DFT results

Q: What does B3LYP-D4/C-PCM give for the second intermediate in the aqueous cleavage of the Si-O bond of SiF-O at a corner of the prism Si6O9, on the edge between its two triangles, whose other corners bear H (a cluster model of SiO2) by HF (3 further explicit waters, etchant at 1 mol/L, associative path; at this point: adduct)?
A: The internuclear distance of the scissile Si–O bond to the leaving group is 1.710 Å.

Q: What does B3LYP-D4/C-PCM give for the second transition state in the aqueous cleavage of the Si-O bond of Si-OH at a corner of the cube Si8O12, whose other corners bear H (a cluster model of SiO2) by F⁻ (3 further explicit waters, etchant at 1 mol/L, associative path; at this point: Si-O breaks)?
A: The internuclear distance of the scissile Si–O bond to the leaving group is 2.732 Å and the imaginary frequency magnitude is 91 cm^-1.

Task: estimate the B3LYP-D4/C-PCM result for the intermediate in the aqueous cleavage of the Si-O bond of Si(OSiH3)3-OH (a cluster model of SiO2) by water (helped by NH4⁺) (3 further explicit waters, etchant at 1 mol/L, associative path; at this point: adduct).
Answer: internuclear distance of the scissile Si–O bond to the leaving group 1.692 Å

Task: estimate the B3LYP-D4/C-PCM result for the fifth transition state in the aqueous cleavage of the Si-O bond of SiF3-OAl(OH)3⁻ (a cluster model of a silicate of Al) by OH⁻ (3 further explicit waters, etchant at 1 mol/L, associative path; at this point: H transfer) (remark: continuum solvation is poor at so high a charge).
Answer: internuclear distance of the scissile Si–O bond to the leaving group 1.798 Å and imaginary frequency magnitude 591 cm^-1